pristine am-HfO$_{2}$ surface, surface Hf atom (bonded to 6 O; 1.3 Å below the surface's top heavy atom; one of 2 alike) by PBEsol ΔSCF on r²SCAN+rVV10 geometries (remark: its lab check passed, but had no case like this; one small patch, and a learned potential made the glass; its calibration, in a metal, may not carry over; less sure for a transition metal in a compound) -> core-level Hf 4f7/2 binding energy (from the vacuum level, calibrated to one measured line) 21.05 eV
α-quartz SiO$_{2}$(0001) with a geminal silanol surface concentration of 9.7 × 10¹⁴ cm⁻², Hf atom (in Cl3Hf; bonded to 3 Cl, and to 2 O of the surface) of the adsorbed product of the step O-H* + HfCl4 → O-HfCl3* + HCl, θ = 0.70 nm⁻² by HSE06 ΔSCF on r²SCAN+rVV10 geometries (remark: its lab check passed, but had no case like this; its calibration, in a metal, may not carry over; the product may have lower forms; less sure for a transition metal in a compound) -> core-level Hf 4f7/2 binding energy (from the vacuum level of the adsorbate-free surface, calibrated to one measured line) 23.14 eV